Computed values

compound  symmetry  case  theory  lowest q = 0 optical phonon frequency ν$_{opt}$ (minus sign if imaginary) [1/cm]
Mo$_{4}$SSe$_{4}$Te$_{3}$  #156  +2% biaxial strain in the (0001) plane  r2SCAN+rVV10  15.93
NbTaC$_{2}$  #123  -  DFT-PBEsol  182.6
2H delafossite AgCoO$_{2}$  -  +1.5% biaxial strain in the (0001) plane  SevenNet-0 (machine-learned potential)  37.34
Al$_{2}$Mo  #164  -  DFT-PBEsol  70.38